Calculated properties

We ran r²SCAN+rVV10 on Cd2Fe2Mn5S10 [P1] and found that its ΔEf is -0.86 eV atom⁻¹.
We ran r²SCAN+U on CrMg2O6Ru [R3] and found that its ΔEf is -2.25 eV atom⁻¹.
We ran r²SCAN+U+rVV10 on Mn2O4Sr [P21/m] and found that its ΔEf is -2.37 eV atom⁻¹.
We ran r2SCAN on Cu2Be [P4122] (no spin) and found that its ΔEf is -0.01 eV atom⁻¹.